{"formula": "parallel bilayer of BN in Ab Ab stacking", "case": "biaxial strain ε = +2%, site order: bottom to top, uppercase = anion", "xc": "optB86b-vdW", "remark": "not checked against measurements; sensitive to the choice of valence shells", "energy relative to Ab Bc stacking [meV per unit cell]": 29.72, "distance from the top atomic plane of the lower layer to the bottom atomic plane of the upper layer [Å]": 3.566}